1. InAlPSb in P222$_{1}$, on the lattice of InAlAsSb: r²SCAN (remark: without LO-TO splitting) highest Γ-point phonon frequency 343 1/cm